Calculated properties

Compound & System & Functional & Remark & Result \\
\hline
clean Ge(001)-2×1, strained by −1.5% in its plane & reaction Ge2H6(g) → GeH3* + GeH3* (dissociative adsorption; the two halves go to facing atoms of two dimer rows) at whichever two nearby dimer atoms give the lowest path (bare Ge and bare Ge), 2.48 nm² cell & r²SCAN+rVV10 & - & final-state Ge–Ge bond length for the shorter of the two newly formed bonds 2.42 Å; Ge–Ge interatomic distance in the product geometry, longer of the two new bonds 2.43 Å \\
Si$_{0.5}$Ge$_{0.5}$(100)(2×1) at 1 ML H coverage (one H on each dimer atom) & reaction Ge2H6 → GeH3* + GeH3* (opening one of the surface's Si-Ge bonds), simulation cell cross-section 1.22 nm² & r²SCAN+rVV10 & one random arrangement of the alloy & length of the new Ge-Ge bond in the product 2.43 Å; length of the new Ge-Si bond in the product 2.39 Å \\